Task: estimate the B3LYP-D4/C-PCM with 12 explicit outer waters result for [Te(C2H3O2)(OH)3(H2O)2]⁰(aq) (octahedral, singlet, ligand bound by 1 carboxyl O; ligand, in any protonation state: acetate).
Answer: Te–O(ligand carboxyl) bond distance (mean) 2.607 Å, average Te–OH bond length 1.969 Å, Te–water bond distance (avg.) 2.711 Å, number of hydrogen bonds donated to outer-sphere water molecules 6 and count of accepted hydrogen bonds from outer-sphere water 7